Computed values

Calculations on lead zirconate (Amm2) (+2% biaxial strain in the (001) plane) with GLLB-SC yield a reciprocal of the direction-averaged inverse hole effective mass of 0.754 mₑ.
Calculations on ScBi2GaO6 (R-3) with DFT (r2SCAN) yield a reciprocal of the direction-averaged inverse hole effective mass of 1.660 mₑ.
With DFT (LDA), we obtain for hafnium germanate (Cmmm) (on the lattice of HfSiO4) a reciprocal of the direction-averaged inverse hole effective mass of 1.537 mₑ.
Calculations on a free-standing 2D crystal of Sb2SeTe2 (+3% uniaxial strain along a shortest lattice vector, other dimensions held) with DFT (PBE) yield a reciprocal of the direction-averaged inverse hole effective mass of 0.436 mₑ, a strain energy per atom of 5.325 meV/atom and an in-plane uniaxial stress (+ tensile, − compressive) of 1.827 N/m.
With DFT (PBEsol), we obtain for GeSSe (P1) a reciprocal of the direction-averaged inverse hole effective mass of 0.491 mₑ and a total-energy difference E − E(ordered I212121) of 0.303 meV/atom.
With DFT (PBEsol), we obtain for Sr2HfTiO6 (P4/mcc) (remark: doubtful) a reciprocal of the direction-averaged inverse hole effective mass of 1.872 mₑ.
With DFT (PBE), we obtain for tetragonal Ruddlesden-Popper Sr3Hf2O7 (I4/mmm) (-1.2% uniaxial strain along [110]) a reciprocal of the direction-averaged inverse hole effective mass of 1.415 mₑ, a strain energy per atom of 1.353 meV/atom and a longitudinal stress in uniaxial tension (+) or compression (−) of -2.289 GPa.
Calculations on SrSc2B2O7 (R32) (on the lattice of BaSc2B2O7) with DFT (PBE) (remark: doubtful) yield a reciprocal of the direction-averaged inverse hole effective mass of 5.634 mₑ.
Calculations on cubic perovskite AlBiO3 (Pm-3m) with vdW-DF (remark: doubtful) yield a reciprocal of the direction-averaged inverse hole effective mass of 1.402 mₑ.
Calculations on SnHg2Zn2S5 (Imm2) with DFT (r2SCAN) yield a reciprocal of the direction-averaged inverse hole effective mass of 1.469 mₑ.
With DFT (PBEsol), we obtain for ordered Hf0.5Zr0.5O2 (P2_1) (-2.4% biaxial strain in the (001) plane) (remark: doubtful) a reciprocal of the direction-averaged inverse hole effective mass of 3.528 mₑ.
Calculations on InAl5N6 (P3m1) (+5.4% shear strain between [0001] and [11-20]) with RPBE yield a reciprocal of the direction-averaged inverse hole effective mass of 0.812 mₑ.
With revPBE, we obtain for Ag2ScAlO4 (P-3m1) a reciprocal of the direction-averaged inverse hole effective mass of 0.893 mₑ, a GH of 41.02 GPa, a Young's modulus (Voigt–Reuss–Hill average) of 110.9 GPa, an elastic stiffness c11 of 205.8 GPa and an elastic stiffness c12 of 69.14 GPa.
Calculations on AuReO4 (I4_1/a) (on the lattice of AgReO4) with LAK (remark: doubtful) yield a reciprocal of the direction-averaged inverse hole effective mass of 1.565 mₑ.
Calculations on Cu2GaAlO4 (P-3m1) with DFT (r2SCAN) (remark: doubtful) yield a reciprocal of the direction-averaged inverse hole effective mass of 4.178 mₑ.
With GFN1-xTB (tight binding), we obtain for W4SSe7 (Pm) (-1% biaxial strain in the (001) plane) a reciprocal of the direction-averaged inverse hole effective mass of 0.901 mₑ, a strain energy per atom of 2.427 meV/atom and a mean in-plane normal stress in the tension-positive convention of -2.136 GPa.